formula	theory	remark	log10(k_des/s⁻¹) at 200 °C	log10(k_des/s⁻¹) at 300 °C	log10(k_des/s⁻¹) at 400 °C
HCN adsorbed on the Ir(100) surface	detailed balance with unit sticking on optB88-vdW//rev-vdW-DF2	the same calculation in rev-vdW-DF2 missed its lab check on binding energies	-5.0	-1.2	1.6